Calculations on ZnCd₂MgSe₄ in R3m with WC yield an E_form of -0.7 eV atom⁻¹.

Calculations on Hf₃ScC₂S₂ in P3m1 with HSE06 yield an E_form of -1.5 eV atom⁻¹.

With r2SCAN+D3(BJ), we obtain for Al₂GaCu₂ in P3̄m1 an E_form of -0.1 eV atom⁻¹.

With LDA, we obtain for NaCdGaTe3 in Cm (remark: doubtful: it includes the strain energy of another functional's geometry) an E_form of -0.4 eV atom⁻¹.

Calculations on cubic MnZrF6 in Fm-3m with HSE06 yield an E_form of -3.6 eV atom⁻¹.

With rSCAN, we obtain for SnRh₃ in Pm3̄m an E_form of -0.3 eV atom⁻¹.

With RPA@r2SCAN, we obtain for HfSSe in P-3m1 an E_form of -1.7 eV atom⁻¹.

With r2SCAN, we obtain for Pb₂ClF₅ in I4mm an E_form of -2.1 eV atom⁻¹.

Calculations on LaYCuZn in F-43m with PBEsol yield an E_form of -0.2 eV atom⁻¹.

With LDA, we obtain for AlRuNb₄N₂ in P6̄m2 (remark: doubtful: it includes the strain energy of another functional's geometry) an E_form of -0.8 eV atom⁻¹.

Calculations on Hg₃MgS₂Se₂ in R3m with SG4 yield an E_form of -0.4 eV atom⁻¹.

With r2SCAN+SOC, we obtain for ZnSi in Pnma an E_form of 0.3 eV atom⁻¹.

Calculations on PbRh₄Sr₄Si₃ in I4mm with LDA (remark: doubtful: it includes the strain energy of another functional's geometry) yield an E_form of -0.7 eV atom⁻¹.

Calculations on CaZn2AlSi in Imm2 with r2SCAN+rVV10 yield an E_form of -0.4 eV atom⁻¹.

With PBEsol, we obtain for ZnAgYCa in F4̄3m an E_form of -0.3 eV atom⁻¹.

With r2SCAN, we obtain for 2H-AlP an E_form of -0.7 eV atom⁻¹. As measured, AlP (F-43m) has a formation enthalpy of -166.5 kJ/mol (single crystal, 298 K).

Calculations on BiCsTe₂ in R3̄m with PBEsol yield an E_form of -0.6 eV atom⁻¹.

Calculations on SnCdO₃ in R3̄c with r2SCAN+rVV10 yield an E_form of -1.7 eV atom⁻¹.

Calculations on BeHg2TeSe2 in Cmc21 with MACE-MPA-0+D3(BJ) (machine-learned potential) yield an E_form of -0.3 eV atom⁻¹.

Calculations on CO₂ in Cc with HSE06 (remark: doubtful: it includes the strain energy of another functional's geometry) yield an E_form of -0.9 eV atom⁻¹.

Calculations on AlGaO₃ in R3̄ with LDA yield an E_form of -2.9 eV atom⁻¹.

Calculations on Au₂TlSb in R3̄m with PBEsol yield an E_form of 0.0 eV atom⁻¹.

With HSE06, we obtain for WPd2 in Immm an E_form of -0.1 eV atom⁻¹.

Calculations on AlN in Fm3̄m with PBEsol+D3(BJ) (remark: doubtful: it includes the strain energy of another functional's geometry) yield an E_form of -1.5 eV atom⁻¹. Measurements on AlN (P63mc) find a formation enthalpy of -76.1 kcal/mol (298 K, dissociation pressure).